According to PBEsol, Li₈HfO₆ (R3̄) (remark: doubtful) has a me* of 1.49 mₑ.
According to PBEsol, InNbC₂ (P3m1) (P3m1-ordered, unlike-pair fraction 38%) has a crystallographic density Dx of 6.355 g/cm^3, a mean nearest-neighbour distance of 2.064 Å, a lattice constant a of 3.559 Å and a lattice constant c of 22.08 Å.